Relaxed structures from a DFT study of a Ga vacancy near the interface of SiO2 on GaN(1-100)

They can include metastable forms and reference structures, such as a clean host or a free molecule. Learned potentials proposed many of the starting structures, and made any amorphous part.

A periodic cell (Ga79H4N80O70Si35, charge +2, net moment 1 μB), relaxed in r2SCAN:
268
Lattice="12.7344 0 0 0 10.3688 0 -0.7418 0.9081 25.2844" pbc="T T T"
Ga 10.509 2.745 0.264
Ga 1.837 2.953 0.328
N 10.866 4.633 0.353
N 10.646 9.784 0.531
N 1.618 10.018 0.514
N 1.427 4.786 0.574
N 4.575 4.883 0.628
Ga 10.917 7.951 0.593
Ga 1.375 8.128 0.562
Ga 7.753 8.062 0.648
N 7.701 4.62 0.686
Ga 4.684 2.944 0.83
Ga 4.543 8.12 0.769
N 7.69 10.03 0.848
N 4.637 10.071 0.77
Ga 7.707 2.723 0.979
Ga 12.465 5.382 1.385
Ga 9.313 5.383 1.522
N 12.541 7.327 1.542
Ga 2.97 0.294 1.633
Ga 6.178 5.488 1.635
Ga 2.991 5.561 1.582
N 9.332 7.298 1.618
Ga 9.381 0.183 1.66
N 9.439 2.153 1.725
N 2.998 2.279 1.65
N 6.163 7.422 1.659
N 2.915 7.47 1.666
Ga 6.154 0.266 1.792
N 6.127 2.212 1.862
N 12.535 0.386 2.303
N 12.51 4.759 3.312
N -0.084 10.041 3.257
N 9.349 4.792 3.406
N 2.976 4.85 3.414
Ga 12.532 7.852 3.357
Ga 9.342 7.966 3.436
Ga 2.997 2.912 3.473
Ga 9.366 2.862 3.5
N 6.158 4.832 3.479
Ga 6.164 8.018 3.504
Ga 2.958 8.057 3.483
N 9.355 9.939 3.504
N 2.982 10.025 3.481
Ga 6.162 2.886 3.625
N 6.154 9.968 3.581
Ga 12.533 2.896 3.704
Ga 10.92 5.433 4.347
Ga 1.39 5.457 4.345
Ga 7.744 0.244 4.447
N 1.406 2.234 4.411
N 4.536 2.232 4.447
N 7.797 2.204 4.442
N 10.947 2.196 4.446
Ga 7.763 5.448 4.395
Ga 4.562 5.477 4.403
N 1.352 7.42 4.4
N 4.543 7.419 4.418
N 7.768 7.39 4.416
N 10.967 7.392 4.377
Ga 1.534 0.322 4.508
Ga 4.573 0.275 4.453
Ga 10.736 0.304 4.541
N 1.368 4.821 6.185
N 4.562 4.816 6.229
N 7.767 4.801 6.226
N 10.943 4.81 6.192
Ga 1.395 2.88 6.3
Ga 4.563 2.865 6.281
Ga 7.769 2.851 6.282
Ga 10.928 2.872 6.323
Ga 1.376 8.023 6.27
Ga 4.556 8.038 6.272
Ga 7.759 8.024 6.264
Ga 10.962 8.002 6.252
N 1.38 9.985 6.252
N 4.553 9.992 6.265
N 7.766 9.98 6.268
N 10.962 9.966 6.258
Ga -0.193 0.26 7.204
N -0.206 2.212 7.164
N 2.97 2.207 7.162
N 6.168 2.21 7.16
N 9.353 2.2 7.199
Ga -0.211 5.45 7.169
Ga 6.168 5.444 7.164
Ga 9.348 5.44 7.172
Ga 2.97 5.457 7.157
N -0.195 7.397 7.207
N 2.959 7.405 7.199
N 6.153 7.394 7.167
N 9.369 7.389 7.156
Ga 2.985 10.621 7.215
Ga 6.156 10.622 7.18
Ga 9.335 10.614 7.215
Ga -0.219 2.847 9.023
Ga 2.973 2.849 9.004
Ga 6.169 2.849 9.009
N -0.218 4.801 8.99
N 2.956 4.804 8.971
N 6.172 4.8 8.989
N 9.357 4.793 8.997
Ga 6.145 8.023 9.024
Ga 9.373 8.017 9.013
N -0.201 9.974 9.007
N 2.963 9.975 9.013
N 6.149 9.974 8.988
N 9.356 9.973 9.012
Ga 9.34 2.845 9.06
Ga -0.175 8.025 9.089
Ga 2.96 8.029 9.083
N 1.376 2.181 9.869
N 4.574 2.188 9.874
Ga 4.564 5.447 9.894
Ga 1.373 5.463 9.929
N 7.766 7.363 9.866
Ga 4.561 10.597 9.941
Ga 7.733 10.628 9.908
Ga 10.949 10.613 9.946
N 7.74 2.214 9.961
N 10.935 2.204 9.952
Ga 7.767 5.411 9.953
Ga 10.932 5.419 9.972
N 4.554 7.395 9.987
N 10.957 7.372 9.959
Ga 1.385 10.585 9.973
N 1.403 7.405 10.086
Ga 4.556 2.845 11.686
Ga 1.38 2.869 11.662
N 1.36 4.83 11.724
N 4.561 4.801 11.685
Ga 7.774 8.032 11.666
N 4.534 9.956 11.746
N 7.723 9.977 11.692
N 10.949 9.951 11.745
Ga 7.71 2.834 11.84
Ga 10.943 2.849 11.808
N 7.783 4.774 11.796
N 10.908 4.794 11.807
Ga 10.96 8.001 11.801
N 1.387 9.93 11.78
Ga 4.573 8.022 11.874
Ga 1.417 8.012 12.056
N 2.953 2.222 12.53
N -0.161 2.143 12.619
N 6.25 7.33 12.62
Ga 9.326 10.581 12.625
N 6.089 2.135 12.728
N 9.337 2.146 12.658
Ga 2.984 5.412 12.67
Ga 6.147 5.377 12.67
N 9.321 7.414 12.659
Ga -0.202 10.544 12.726
Ga 6.136 10.542 12.698
Ga 2.964 10.613 12.749
Ga -0.214 5.366 12.771
Ga 9.338 5.434 12.821
N -0.241 7.316 12.921
N 3.096 7.363 13.122
H 9.364 2.428 13.641
Si 2.893 2.86 14.181
O 2.877 4.447 14.165
O 5.994 4.402 14.19
O 6.093 9.525 14.208
O 9.162 9.762 14.211
H 2.892 10.269 14.221
Si 0.034 2.752 14.262
Si 5.758 2.831 14.342
O -0.198 4.333 14.265
Si 6.37 7.953 14.278
Si 9.217 8.166 14.278
O -0.224 9.602 14.288
Si 12.152 8.062 14.541
O 9.437 4.974 14.573
O 1.507 2.29 14.79
O 4.273 2.35 14.83
Si 3.629 7.462 14.923
O 7.829 7.578 14.902
O 11.645 1.899 15.046
O 5.207 7.055 14.952
O 10.606 7.729 14.95
O 6.68 2.121 15.421
O 3.687 8.904 15.7
O 0.17 7.364 15.775
O 2.852 6.427 15.88
Si 9.34 4.667 16.153
O 7.883 4.101 16.531
Si 11.359 2.26 16.596
O 10.358 3.494 16.592
Si 7.271 2.652 16.826
O 8.254 1.425 17.112
O 9.622 5.858 17.201
O 0.024 2.711 17.252
Si 3.888 9.163 17.309
O 10.786 0.992 17.409
Si 0.09 7.577 17.399
Si 2.778 6.407 17.518
O 0.388 9.158 17.585
O 2.785 10.294 17.666
O 1.234 6.579 17.966
O 3.615 7.711 17.994
O 5.281 9.626 18.017
O 6.292 2.875 18.073
Si 9.357 1.016 18.174
O 3.417 5.096 18.208
O 11.463 7.28 18.197
Si 1.422 9.993 18.49
Si 10.102 6.505 18.593
Si 0.41 2.508 18.808
O 9.034 9.954 18.766
O 0.799 0.973 19.072
O 1.604 3.488 19.14
O 8.898 7.443 19.116
O 9.377 2.165 19.32
O 4.112 2.748 19.339
Si 3.089 3.987 19.354
Si 5.697 2.512 19.517
Si 5.622 9.812 19.62
O 11.905 2.922 19.738
O 1.802 9.022 19.701
Si 8.543 8.843 19.811
O 6.01 0.985 19.898
O 10.407 5.539 19.889
O 6.937 8.948 20.05
Si 10.569 2.336 20.404
O 4.313 9.475 20.54
O 6.312 3.418 20.728
O 3.22 7.153 20.843
Si 2.896 8.721 20.822
O 10.906 0.857 20.935
O 3.17 4.579 20.855
O 8.134 5.296 21.15
O 5.461 5.858 21.224
O 9.438 9.019 21.172
Si 9.732 5.018 21.267
O 10.044 3.438 21.465
Si 6.645 4.783 21.512
Si 3.856 5.861 21.504
O 12.072 8.91 21.749
Si 10.726 9.838 21.739
O 2.08 9.058 22.175
O 10.327 5.707 22.661
Si 0.584 9.211 22.773
O 3.469 5.819 23.103
O 0.331 10.802 23.093
O 6.642 4.679 23.153
O 10.523 10.318 23.265
O 2.671 1.031 23.715
O 8.189 11.117 23.657
O 5.457 0.86 23.834
O 8.259 6.595 23.927
Si 9.866 6.446 24.019
O 5.63 6.859 24.14
Si 9.73 0.927 24.227
Si 1.115 1.236 24.216
Si 6.874 5.858 24.217
O 0.529 8.359 24.159
O 10.191 2.508 24.283
O 0.704 2.824 24.262
Si 4.035 6.664 24.339
Si 4.042 1.393 24.445
O 10.484 7.852 24.372
H 7.089 8.752 24.43
Si 6.908 1.242 24.482
O 3.463 8.136 24.513
O 4.088 2.996 24.556
O 7.149 2.812 24.688
H 0.67 6.167 24.941

A periodic cell (Ga79H4N80O70Si35, charge +3), relaxed in r2SCAN:
268
Lattice="12.7344 0 0 0 10.3688 0 -0.7418 0.9081 25.2844" pbc="T T T"
Ga 10.514 2.767 0.255
Ga 1.8 2.948 0.321
N 10.857 4.653 0.345
Ga 1.396 8.131 0.538
N 10.703 9.824 0.547
N 1.656 10.016 0.459
N 1.423 4.792 0.559
N 4.574 4.891 0.613
Ga 10.919 7.976 0.588
Ga 7.753 8.072 0.635
N 7.702 4.637 0.673
N 4.656 10.076 0.746
Ga 4.684 2.953 0.799
Ga 4.554 8.126 0.753
N 7.709 10.04 0.839
Ga 7.705 2.739 0.953
Ga 12.456 5.377 1.339
Ga 9.309 5.401 1.506
N 12.55 7.341 1.533
Ga 9.388 0.206 1.647
Ga 2.998 0.308 1.591
N 3.004 2.287 1.625
Ga 6.176 5.496 1.618
Ga 2.994 5.567 1.56
N 9.339 7.319 1.61
N 12.626 1.81 1.658
N 9.431 2.172 1.712
N 6.168 7.431 1.65
N 2.919 7.479 1.656
Ga 6.167 0.281 1.77
N 12.671 0.695 1.817
N 6.127 2.225 1.844
N 12.507 4.811 3.318
Ga 3.013 2.927 3.441
N 9.339 4.806 3.396
N 2.982 4.859 3.4
Ga 12.533 7.594 3.374
Ga 9.334 7.977 3.426
N 2.977 10.033 3.45
Ga 9.351 2.878 3.481
N 6.155 4.844 3.468
Ga 6.164 8.022 3.492
Ga 2.963 8.059 3.467
N 9.354 9.951 3.492
Ga 6.162 2.9 3.607
N 6.156 9.975 3.56
Ga 12.521 2.949 3.705
Ga 4.6 0.288 4.445
Ga 7.726 0.26 4.445
N 4.533 2.24 4.436
N 7.793 2.215 4.437
N 10.946 2.214 4.437
N 1.4 2.261 4.399
Ga 1.419 5.438 4.362
Ga 10.886 5.42 4.367
Ga 4.568 5.489 4.399
Ga 7.754 5.46 4.393
N 1.366 7.423 4.406
N 4.541 7.433 4.41
N 7.767 7.403 4.411
N 10.951 7.397 4.385
Ga 1.693 0.402 4.578
Ga 10.642 0.352 4.591
N 1.368 4.832 6.193
N 4.559 4.828 6.222
N 7.764 4.813 6.221
N 10.937 4.819 6.201
N 1.368 9.997 6.237
Ga 1.39 2.899 6.318
Ga 4.562 2.879 6.277
Ga 7.763 2.864 6.281
Ga 10.922 2.884 6.337
Ga 1.374 8.029 6.279
Ga 4.556 8.045 6.27
Ga 7.754 8.033 6.265
Ga 10.957 8.014 6.266
N 4.547 10.003 6.253
N 7.762 9.991 6.261
N 10.958 9.978 6.26
Ga -0.202 0.279 7.213
Ga 3.001 0.266 7.237
Ga 6.152 0.265 7.185
N -0.209 2.226 7.164
N 2.968 2.215 7.158
N 6.163 2.22 7.155
N 9.347 2.209 7.197
Ga 2.976 5.469 7.167
Ga 6.165 5.453 7.168
Ga 9.336 5.451 7.184
Ga 12.518 5.463 7.18
N -0.197 7.412 7.204
N 2.958 7.419 7.196
N 6.15 7.405 7.164
N 9.365 7.4 7.156
Ga 9.315 10.627 7.235
Ga -0.223 2.859 9.036
Ga 2.971 2.859 9.014
Ga 6.166 2.858 9.014
N -0.221 4.811 8.991
N 2.955 4.813 8.972
N 6.169 4.809 8.987
N 9.352 4.801 9
Ga 6.142 8.03 9.03
Ga 9.369 8.023 9.023
N -0.203 9.984 9.003
N 2.958 9.98 9.016
N 6.145 9.982 8.985
N 9.351 9.979 9.017
Ga 9.334 2.856 9.071
Ga -0.177 8.034 9.1
Ga 2.958 8.034 9.093
N 1.374 2.189 9.869
N 4.571 2.194 9.874
Ga 1.371 5.471 9.937
Ga 4.563 5.454 9.903
N 7.762 7.37 9.867
Ga 7.726 10.636 9.918
N 7.735 2.221 9.961
N 10.931 2.212 9.953
Ga 7.761 5.418 9.963
Ga 10.928 5.427 9.981
N 4.552 7.402 9.987
N 10.954 7.38 9.96
Ga 1.381 10.594 9.983
Ga 4.561 10.605 9.952
Ga 10.946 10.622 9.955
N 1.4 7.413 10.085
Ga 1.377 2.876 11.67
Ga 4.554 2.851 11.695
N 1.357 4.836 11.726
N 4.559 4.806 11.688
Ga 7.771 8.037 11.674
N 4.531 9.96 11.748
N 7.72 9.982 11.695
N 10.947 9.957 11.747
Ga 7.706 2.841 11.85
Ga 10.94 2.856 11.818
N 7.78 4.779 11.799
N 10.906 4.801 11.809
Ga 10.959 8.007 11.81
N 1.383 9.936 11.782
Ga 4.57 8.027 11.884
Ga 1.416 8.019 12.071
N 2.951 2.225 12.532
N -0.164 2.149 12.621
N 6.247 7.334 12.621
Ga 9.323 10.587 12.632
N 6.086 2.139 12.73
N 9.333 2.151 12.66
Ga 2.981 5.418 12.677
Ga 6.144 5.382 12.68
N 9.319 7.42 12.661
Ga 6.133 10.548 12.707
Ga -0.205 10.551 12.734
Ga -0.216 5.373 12.778
Ga 9.335 5.441 12.829
Ga 2.961 10.619 12.756
N -0.244 7.322 12.922
N 3.092 7.368 13.122
H 9.36 2.433 13.645
Si 2.891 2.863 14.187
O 2.874 4.449 14.167
O 5.991 4.403 14.194
O 6.088 9.527 14.211
O 9.157 9.766 14.214
H 2.888 10.266 14.226
Si 0.03 2.757 14.268
O -0.197 4.338 14.266
Si 6.367 7.955 14.284
Si 9.214 8.171 14.284
O -0.223 9.605 14.29
Si 5.757 2.833 14.351
Si 12.151 8.066 14.548
O 9.439 4.976 14.575
O 1.503 2.289 14.789
O 4.271 2.349 14.832
O 5.204 7.053 14.949
Si 3.627 7.466 14.932
O 7.826 7.579 14.903
O 11.638 1.905 15.046
O 10.604 7.733 14.952
O 6.679 2.119 15.424
O 3.69 8.908 15.7
O 0.171 7.364 15.776
O 2.849 6.429 15.883
Si 9.339 4.673 16.158
O 7.883 4.099 16.527
Si 11.358 2.268 16.6
O 10.362 3.505 16.598
Si 7.276 2.65 16.829
O 8.258 1.422 17.113
O 0.028 2.718 17.246
O 9.611 5.869 17.201
Si 3.89 9.168 17.311
O 10.79 1 17.415
Si 0.092 7.579 17.401
Si 2.778 6.409 17.522
O 0.39 9.16 17.58
O 2.787 10.299 17.666
O 1.234 6.581 17.97
O 3.614 7.716 17.994
O 5.284 9.628 18.02
O 6.302 2.874 18.079
Si 9.36 1.018 18.179
O 3.42 5.097 18.21
O 11.463 7.284 18.195
Si 1.421 10 18.485
Si 10.103 6.51 18.593
Si 0.41 2.514 18.803
O 9.045 9.955 18.776
O 0.795 0.978 19.067
O 1.604 3.491 19.144
O 8.907 7.446 19.134
O 9.376 2.165 19.327
O 4.113 2.74 19.327
Si 3.092 3.98 19.349
Si 5.697 2.507 19.518
Si 5.624 9.81 19.622
O 11.904 2.927 19.733
O 1.798 9.034 19.702
Si 8.546 8.848 19.82
O 6.008 0.983 19.909
O 10.411 5.536 19.884
O 6.941 8.95 20.055
Si 10.572 2.342 20.404
O 4.316 9.464 20.543
O 6.305 3.418 20.733
O 3.216 7.136 20.807
Si 2.9 8.706 20.805
O 10.911 0.867 20.95
O 3.186 4.561 20.855
O 8.136 5.295 21.152
O 5.467 5.867 21.22
O 9.433 9.033 21.191
Si 9.735 5.019 21.259
O 10.051 3.443 21.472
Si 6.646 4.786 21.503
Si 3.86 5.857 21.483
O 12.069 8.9 21.74
Si 10.732 9.842 21.738
O 2.089 9.013 22.173
O 10.325 5.72 22.658
Si 0.591 9.192 22.75
O 0.366 10.793 23.049
O 3.471 5.829 23.087
O 6.642 4.694 23.152
O 10.563 10.32 23.279
O 2.714 1.026 23.671
O 8.231 11.114 23.669
O 5.494 0.861 23.818
O 8.256 6.628 23.923
Si 9.861 6.47 24.003
O 5.627 6.883 24.138
O 0.518 8.354 24.149
Si 9.771 0.943 24.224
Si 1.159 1.235 24.155
O 0.742 2.815 24.236
Si 6.872 5.881 24.201
O 10.227 2.522 24.29
Si 4.032 6.676 24.318
Si 4.075 1.396 24.413
O 10.491 7.866 24.382
H 7.098 8.767 24.417
Si 6.939 1.25 24.467
O 4.12 2.997 24.534
O 3.45 8.142 24.508
O 7.184 2.819 24.672
H 0.678 6.169 24.923

A periodic cell (Ga79H4N80O70Si35, charge +3), relaxed in r2SCAN:
268
Lattice="12.7344 0 0 0 10.3688 0 -0.7418 0.9081 25.2844" pbc="T T T"
Ga 10.488 2.755 0.244
Ga 1.86 2.963 0.275
N 10.857 4.639 0.347
Ga 1.402 8.12 0.537
N 1.638 10.011 0.476
N 1.431 4.79 0.552
N 4.576 4.887 0.62
Ga 10.921 7.948 0.596
Ga 7.751 8.065 0.636
N 10.703 9.807 0.569
N 7.702 4.63 0.68
Ga 4.692 2.951 0.813
Ga 4.554 8.124 0.758
N 7.709 10.038 0.842
N 4.655 10.075 0.75
Ga 7.709 2.736 0.971
Ga 12.461 5.366 1.35
Ga 9.309 5.393 1.514
N 12.553 7.321 1.535
Ga 2.986 0.303 1.597
N 2.995 2.285 1.626
Ga 6.177 5.494 1.626
Ga 2.996 5.564 1.568
N 9.336 7.312 1.612
Ga 9.376 0.2 1.663
N 9.444 2.163 1.726
N 6.169 7.429 1.654
N 2.922 7.474 1.659
Ga 6.164 0.272 1.78
N 6.131 2.217 1.852
N 12.49 0.334 2.022
N 12.546 10.086 2.971
N 12.507 4.802 3.323
Ga 3.006 2.924 3.446
N 9.34 4.803 3.401
N 2.98 4.856 3.403
Ga 12.534 7.678 3.371
Ga 9.331 7.975 3.432
Ga 9.354 2.876 3.496
N 6.155 4.838 3.472
Ga 6.164 8.02 3.499
Ga 2.966 8.059 3.472
N 9.343 9.947 3.501
N 2.987 10.03 3.453
Ga 6.161 2.894 3.617
N 6.155 9.972 3.568
Ga 12.519 2.98 3.803
Ga 4.592 0.282 4.447
N 1.398 2.245 4.391
N 4.529 2.237 4.436
N 7.792 2.211 4.441
N 10.942 2.205 4.445
Ga 10.887 5.437 4.366
Ga 1.419 5.455 4.361
Ga 4.567 5.483 4.403
Ga 7.753 5.455 4.399
N 1.365 7.423 4.403
N 4.542 7.426 4.413
N 7.765 7.396 4.415
N 10.954 7.4 4.382
Ga 7.729 0.253 4.452
Ga 1.647 0.367 4.545
Ga 10.675 0.326 4.571
N 1.366 4.824 6.189
N 4.558 4.821 6.225
N 7.762 4.807 6.225
N 10.937 4.814 6.199
N 1.366 9.993 6.232
Ga 1.395 2.891 6.325
Ga 4.561 2.872 6.279
Ga 7.761 2.858 6.287
Ga 10.914 2.879 6.349
Ga 1.373 8.027 6.279
Ga 4.555 8.041 6.273
Ga 7.753 8.028 6.269
Ga 10.956 8.011 6.266
N 4.546 9.997 6.256
N 7.76 9.985 6.266
N 10.956 9.974 6.259
Ga -0.202 0.27 7.211
Ga 6.15 0.258 7.187
N -0.21 2.22 7.164
N 2.968 2.208 7.16
N 6.16 2.214 7.158
N 9.342 2.202 7.203
Ga 6.164 5.448 7.172
Ga 9.336 5.446 7.186
Ga 2.974 5.463 7.168
Ga 12.518 5.457 7.18
N -0.197 7.405 7.205
N 2.956 7.412 7.197
N 6.148 7.398 7.167
N 9.364 7.395 7.158
Ga 2.992 10.625 7.229
Ga 9.319 10.618 7.232
Ga -0.224 2.852 9.038
Ga 2.97 2.852 9.016
Ga 6.164 2.851 9.016
N -0.223 4.804 8.991
N 2.953 4.806 8.972
N 6.167 4.802 8.99
N 9.351 4.795 9.002
Ga 6.14 8.024 9.033
Ga 9.368 8.018 9.024
N -0.204 9.977 9.003
N 2.956 9.975 9.014
N 6.143 9.975 8.988
N 9.35 9.974 9.018
Ga 9.332 2.849 9.075
Ga -0.178 8.028 9.1
Ga 2.957 8.029 9.094
N 1.373 2.182 9.871
N 4.569 2.187 9.877
Ga 4.561 5.447 9.905
Ga 1.37 5.465 9.938
N 7.761 7.363 9.869
Ga 7.726 10.629 9.919
N 7.733 2.214 9.965
N 10.93 2.205 9.954
Ga 7.76 5.412 9.965
Ga 10.926 5.421 9.982
N 4.55 7.395 9.989
N 10.953 7.374 9.961
Ga 1.38 10.587 9.983
Ga 4.557 10.597 9.952
Ga 10.945 10.615 9.955
N 1.399 7.407 10.087
Ga 4.552 2.843 11.697
Ga 1.376 2.868 11.672
N 1.356 4.829 11.727
N 4.557 4.799 11.69
Ga 7.769 8.03 11.675
N 4.529 9.954 11.75
N 7.718 9.975 11.697
N 10.946 9.951 11.748
Ga 10.938 2.849 11.82
N 7.778 4.773 11.801
N 10.904 4.794 11.811
Ga 10.957 8.001 11.811
N 1.382 9.929 11.784
Ga 7.704 2.833 11.852
Ga 4.569 8.021 11.885
Ga 1.414 8.012 12.071
N 2.948 2.219 12.535
N -0.165 2.142 12.624
N 6.245 7.327 12.623
Ga 9.322 10.58 12.633
N 6.084 2.132 12.733
N 9.332 2.144 12.662
Ga 2.979 5.411 12.678
Ga 6.142 5.375 12.682
N 9.318 7.413 12.663
Ga -0.206 10.544 12.736
Ga 6.131 10.541 12.707
Ga -0.217 5.366 12.78
Ga 9.334 5.434 12.83
Ga 2.959 10.612 12.757
N -0.245 7.315 12.924
N 3.091 7.36 13.125
H 9.359 2.425 13.647
Si 2.888 2.856 14.189
O 2.872 4.442 14.168
O 5.99 4.396 14.196
O 6.086 9.521 14.213
O 9.157 9.76 14.216
H 2.886 10.259 14.227
Si 0.028 2.751 14.271
O -0.2 4.332 14.268
Si 6.366 7.949 14.285
Si 9.213 8.165 14.286
O -0.224 9.598 14.292
Si 5.755 2.825 14.354
Si 12.15 8.059 14.549
O 9.434 4.97 14.577
O 1.501 2.284 14.793
O 4.268 2.344 14.835
Si 3.626 7.457 14.934
O 7.825 7.574 14.905
O 5.203 7.047 14.952
O 10.603 7.727 14.954
O 11.637 1.9 15.05
O 6.674 2.11 15.429
O 3.686 8.899 15.705
O 0.17 7.354 15.776
O 2.851 6.418 15.887
Si 9.333 4.665 16.159
O 7.878 4.09 16.529
Si 11.353 2.262 16.603
O 10.355 3.498 16.601
Si 7.269 2.643 16.834
O 8.248 1.414 17.125
O 9.602 5.861 17.205
O 0.019 2.712 17.256
Si 3.887 9.157 17.315
O 10.782 0.992 17.415
Si 0.091 7.566 17.401
Si 2.778 6.398 17.526
O 0.389 9.147 17.584
O 2.785 10.289 17.673
O 1.233 6.569 17.971
O 3.612 7.706 17.999
O 5.284 9.617 18.021
O 6.295 2.873 18.083
Si 9.356 1.011 18.185
O 3.418 5.087 18.217
O 11.462 7.268 18.197
Si 1.418 9.988 18.488
Si 10.1 6.5 18.595
Si 0.406 2.502 18.811
O 9.045 9.951 18.789
O 0.787 0.964 19.069
O 1.604 3.475 19.147
O 8.91 7.44 19.142
O 9.378 2.159 19.333
O 4.112 2.733 19.343
Si 3.089 3.972 19.356
Si 5.696 2.5 19.523
Si 5.625 9.801 19.623
O 1.795 9.023 19.707
O 11.906 2.914 19.75
Si 8.546 8.841 19.829
O 6.012 0.975 19.906
O 10.405 5.522 19.885
O 6.94 8.941 20.061
Si 10.57 2.333 20.414
O 4.315 9.46 20.544
O 6.308 3.404 20.741
O 3.219 7.132 20.817
Si 2.9 8.702 20.809
O 3.174 4.556 20.863
O 10.901 0.859 20.969
O 8.132 5.288 21.161
O 5.462 5.853 21.227
O 9.431 9.022 21.204
Si 9.731 5.01 21.262
O 10.044 3.434 21.481
Si 6.642 4.774 21.511
Si 3.855 5.849 21.491
O 12.071 8.893 21.744
Si 10.731 9.83 21.75
O 2.092 9.014 22.177
O 10.326 5.71 22.659
Si 0.594 9.186 22.753
O 3.467 5.822 23.096
O 0.364 10.785 23.06
O 6.635 4.68 23.16
O 10.569 10.3 23.297
O 2.71 1.025 23.686
O 8.243 11.109 23.688
O 5.501 0.884 23.825
O 8.255 6.612 23.925
Si 9.86 6.456 24.005
O 5.629 6.875 24.141
O 0.522 8.341 24.149
Si 9.786 0.934 24.235
Si 1.15 1.227 24.171
O 0.738 2.814 24.226
Si 6.871 5.869 24.207
O 10.258 2.505 24.308
Si 4.033 6.671 24.324
Si 4.073 1.399 24.422
O 10.487 7.854 24.381
H 7.095 8.766 24.418
Si 6.949 1.255 24.477
O 4.112 3.002 24.543
O 3.455 8.139 24.511
O 7.226 2.822 24.689
H 0.674 6.185 24.925
